ordered Hg0.5Zn0.5Cl2, two-dimensional crystal
functional: LDA
mean in-plane Young's modulus of the sheet: 25.12 N/m

CrSe2, sheet
functional: PET-OMat-S (machine-learned potential)
mean in-plane Young's modulus of the sheet: 28.99 N/m

ordered PbS0.5Se0.5, two-dimensional crystal
functional: PBEsol
mean in-plane Young's modulus of the sheet: 48.91 N/m

tungsten diselenide, two-dimensional crystal
functional: PBEsol
mean in-plane Young's modulus of the sheet: 124.6 N/m

ordered MoSe1.5Te0.5, two-dimensional crystal
functional: Stillinger-Weber (force field)
mean in-plane Young's modulus of the sheet: 95.59 N/m

VSe2, sheet
functional: SevenNet-l3i5 (machine-learned potential)
mean in-plane Young's modulus of the sheet: 42.92 N/m

cadmium chloride, two-dimensional crystal
functional: PET-MAD-S 1.6 (machine-learned potential)
mean in-plane Young's modulus of the sheet: 27.41 N/m

germanium, two-dimensional crystal
functional: PBE
mean in-plane Young's modulus of the sheet: 49.94 N/m

CuBr, sheet
functional: PBEsol
mean in-plane Young's modulus of the sheet: 26.04 N/m

SnSSe, sheet
functional: PBEsol
mean in-plane Young's modulus of the sheet: 65.46 N/m

PbPSe3, two-dimensional crystal
functional: BLYP
mean in-plane Young's modulus of the sheet: 17.24 N/m

In6TeSe3S2, two-dimensional crystal
functional: PBEsol
mean in-plane Young's modulus of the sheet: 50.08 N/m